{"formula": "Pb₂SnHf₃O₉", "sg": "P3̄m1", "xc": "DFT (r2SCAN)", "volume per atom [Å³/atom]": 14.1}
{"formula": "ZrV₃N₄", "sg": "Pm3̄m", "xc": "DFT (LDA)", "volume per atom [Å³/atom]": 9.3}